First-principles data

ZrClI3 (P63mc) | r²SCAN+D3(BJ) (remark: doubtful: two programs disagree under rev-vdW-DF2) | volume 44.6 Å³/atom